DFT results

- (0001)-oriented α-Al2O3 with a hydroxylated surface (15.3 bridging OH sites/nm²), band of the symmetric Al-O stretch of OH bonded to two Al and Ru (mixed with the Al-O stretch of O bonded to two Al and Ru; one mode per cell) at the reacting site after the step O-H* + RuCp2 → O-Ru(C5H5)* + CpH, 1.4 nm² cell: r2SCAN+rVV10 (remark: not checked against measurements; the product may have lower forms; less sure, as it couples to atoms that were held) infrared intensity (per cell, field normal to the surface) 56 km/mol
- Ir(111) with 0.25 ML of O in fcc hollows, (2×2), band of the Ir-C stretch of CH2 bonded to C and Ir (one mode per cell) at the reacting site after the step Ru(EtCp)2 → C14H17Ru* + H* (Ru(EtCp)2 dissociates at a C-H bond of an ethyl's CH3), 1.0 nm² cell: PBEsol (remark: not checked against measurements; the product may have lower forms) infrared intensity (per cell, field normal to the surface) 0.0 km/mol